{"formula": "Cs₂KCd₃P₃", "sg": "P6̄2m, #189", "case": "temperature: 300", "xc": "r²SCAN", "4-phonon to total scattering rate ratio for heat-carrying modes (phonon BTE, r2SCAN, 300 K) [%]": 24, "phonon mean free path at 50% cumulative lattice thermal conductivity at room temperature (BTE, r2SCAN) [nm]": 7.1}